First-principles data

1. copper containing dissolved iodine: DFT-r2SCAN stacking-fault energy slope -10.1 mJ/m² per at.%, stacking fault energy at zero solute concentration 51.1 mJ/m², lattice volume expansion per solute atom 16.4 Å³
2. copper containing dissolved potassium: DFT-r2SCAN stacking-fault energy slope -4.89 mJ/m² per at.%, stacking fault energy at zero solute concentration 51.1 mJ/m², lattice volume expansion per solute atom 16.7 Å³
3. copper containing dissolved germanium: DFT-r2SCAN stacking-fault energy slope -5.45 mJ/m² per at.%, stacking fault energy at zero solute concentration 51.1 mJ/m², lattice volume expansion per solute atom 3.68 Å³
4. copper containing dissolved molybdenum: DFT-r2SCAN stacking-fault energy slope 0.808 mJ/m² per at.%, stacking fault energy at zero solute concentration 51.1 mJ/m², lattice volume expansion per solute atom 5.63 Å³